DFT results

MgTl2SiSe4 in I-42m, No. 121 (ε_biax = +2% in the (001) plane) was studied in LDA, where its total energy per atom referenced to zero strain equals 3.776 meV/atom and its average in-plane normal stress (+ tensile, − compressive) equals 1.214 GPa.
NiPt2Au9 in C2/m, No. 12 (ε_biax = +3% in the (001) plane) was studied in PET-OMat-S (machine-learned potential), where its total energy per atom referenced to zero strain equals 10.69 meV/atom and its average in-plane normal stress (+ tensile, − compressive) equals 3.022 GPa.
Be3MgSeTe3 in R3m, No. 160 (uniaxially strained by -1.6% along [0001]) was studied in PBEsol, where its total energy per atom referenced to zero strain equals 2.079 meV/atom and its σ (uniaxial, tension positive) equals -1.798 GPa.
Cd3HgZn2Te6 in Cm, No. 8 (ε_biax = +2% in the (100) plane) was studied in r²SCAN, where its total energy per atom referenced to zero strain equals 3.679 meV/atom and its average in-plane normal stress (+ tensile, − compressive) equals 0.879 GPa.
Within MACE-MPA-0 (machine-learned potential), SiSn in P63mc, No. 186 (ε_biax = -1.5% in the (0001) plane) is found to have a total energy per atom referenced to zero strain of 4.734 meV/atom and an average in-plane normal stress (+ tensile, − compressive) of -1.887 GPa.
Within PBEsol, Zn4S3Te in R3m (-4.5% uniaxial strain along [0001]) is found to have a total energy per atom referenced to zero strain of 14.80 meV/atom and a σ (uniaxial, tension positive) of -4.849 GPa.
Within Tersoff (force field), Ge5Si in P3m1, No. 156 (uniaxially strained by +1.6% along [0001]) is found to have a total energy per atom referenced to zero strain of 2.727 meV/atom and a σ (uniaxial, tension positive) of 2.455 GPa.
Within PBEsol, tetragonal lanthanum niobate (uniaxially strained by +3% along [001]) is found to have a total energy per atom referenced to zero strain of 4.744 meV/atom and a σ (uniaxial, tension positive) of 3.618 GPa.
Within SOGGA, Ca3AlO in Pm-3m, No. 221 (uniaxially strained by -0.5% along [110]) (remark: doubtful: the k-mesh, or the interpolation on it, may be too coarse) is found to have a total energy per atom referenced to zero strain of 0.203 meV/atom and a σ (uniaxial, tension positive) of -0.480 GPa.
Within PBEsol, MgGeP2 (magnesium germanium phosphide) in P-4m2, No. 115 (uniaxially strained by -0.5% along [100]) is found to have a total energy per atom referenced to zero strain of 0.184 meV/atom and a σ (uniaxial, tension positive) of -0.530 GPa.
Ga2NP in R3m, No. 160 (uniaxially strained by +1% along [1-100]) was studied in PET-MAD-S 1.6 (machine-learned potential), where its total energy per atom referenced to zero strain equals 0.803 meV/atom and its σ (uniaxial, tension positive) equals 1.614 GPa.
Within PBEsol, AcBr2I in Cmcm (+2% uniaxial strain along [010]) is found to have a total energy per atom referenced to zero strain of 0.998 meV/atom and a σ (uniaxial, tension positive) of 0.444 GPa.
Mg3Cu2In in P4/mmm, No. 123 ((001) biaxial strain, ε_∥ = +1.5%, ε_⊥ = 0) was studied in MS0 (remark: doubtful: the k-mesh, or the interpolation on it, may be too coarse), where its total energy per atom referenced to zero strain equals 1.973 meV/atom and its average in-plane normal stress (+ tensile, − compressive) equals 1.760 GPa.
Within r²SCAN+rVV10, Al2NP in R3m, No. 160 ((0001) biaxial strain, ε_∥ = -3.6%, ε_⊥ = 0) is found to have a total energy per atom referenced to zero strain of 36.42 meV/atom and an average in-plane normal stress (+ tensile, − compressive) of -11.10 GPa.
Within r²SCAN+rVV10, MgNbVO2F8 in Cm (+3.6% uniaxial strain along [100]) is found to have a total energy per atom referenced to zero strain of 2.659 meV/atom and a σ (uniaxial, tension positive) of 1.613 GPa.
Al2Se5 in I4/m, No. 87 (uniaxially strained by -1% along [100]) was studied in PBEsol, where its total energy per atom referenced to zero strain equals 0.423 meV/atom and its σ (uniaxial, tension positive) equals -0.584 GPa.
Within LDA, InGaB2N4 in Amm2, No. 38 (uniaxially strained by +1.2% along [010]) is found to have a total energy per atom referenced to zero strain of 1.251 meV/atom and a σ (uniaxial, tension positive) of 4.184 GPa.
Within r²SCAN, trigonal lithium niobate (ε_biax = +2% in the (0001) plane) is found to have a total energy per atom referenced to zero strain of 5.749 meV/atom and an average in-plane normal stress (+ tensile, − compressive) of 4.197 GPa.
Within PET-OMat-S (machine-learned potential), Li2TaNbO6 in Amm2, No. 38 (ε_biax = +1% in the (001) plane) is found to have a total energy per atom referenced to zero strain of 1.266 meV/atom and an average in-plane normal stress (+ tensile, − compressive) of 1.440 GPa.
InGa3P2Sb2 in P3m1, No. 156 (ε_biax = +1.5% in the (0001) plane) was studied in PET-OMat-S (machine-learned potential), where its total energy per atom referenced to zero strain equals 4.333 meV/atom and its average in-plane normal stress (+ tensile, − compressive) equals 1.689 GPa.
lime (calcium oxide) (applied [110]–[001] shear of +5.4%) was studied in r²SCAN+D4, where its total energy per atom referenced to zero strain equals 9.931 meV/atom and its shearing stress (τ) equals 4.307 GPa.
In7P2As2Sb3 in R3m, No. 160 (uniaxially strained by +2.4% along [0001]) was studied in PET-OMat-S (machine-learned potential), where its total energy per atom referenced to zero strain equals 4.031 meV/atom and its σ (uniaxial, tension positive) equals 1.696 GPa.
Sr2Sb2O2S3 in C2/m, No. 12 (ε_biax = -1.2% in the (001) plane) was studied in PBEsol, where its total energy per atom referenced to zero strain equals 2.219 meV/atom and its average in-plane normal stress (+ tensile, − compressive) equals -1.420 GPa.
Within rVV10, AgAuS in P21/m, No. 11 (ε_biax = +2% in the (100) plane) is found to have a total energy per atom referenced to zero strain of 3.330 meV/atom and an average in-plane normal stress (+ tensile, − compressive) of 1.090 GPa.